Crystal  Symmetry  Case  Method  Remark  Voronoi atomic spin population ρ [electrons]
zinc-blende GaP  F-43m  Cd on Ga's site next to interstitial H, charge -1, spin 1/2, about C3v symmetry, nucleus: Ga with 4 P at 2.35 to 2.37 Å and 1 H at 2.57 Å, 2.57 Å from the atom with the most spin, mean of 3 alike  DD-PBE0 on HSE06 geometries  this charge is never the stable one  0.047